Simulation summary

near-interface regular Si–O bond, a-SiO2 on a-InGaZnO4 (0.1 Å into the amorphous InGaZnO4 from interface 2, total charge 0, reaction: Si-O + HF → Si-F + H-O) was studied in RPBE (remark: one path at one site in one model; may include a change elsewhere in the stack; not checked against measurements), where its energy of the initial state relative to the neutral site alone and HF in the gas equals 0.74 eV, its energy of the transition state relative to the neutral site alone and HF in the gas equals 1.98 eV and its energy of the final state relative to the neutral site alone and HF in the gas equals 0.95 eV.

Within HISS, near-interface regular Hf–O bond, a-HfO2 on a-In2O3 (2.0 Å into the amorphous HfO2 from interface 1, total charge 0, reaction: among the atoms of Hf-O + HF, a step that breaks O-H and forms O-H) (remark: one path at one site in one model; an end point may not be fully relaxed; not checked against measurements) is found to have an energy of the initial state relative to the neutral site alone and HF in the gas of -0.93 eV and an energy of the final state relative to the neutral site alone and HF in the gas of -0.41 eV.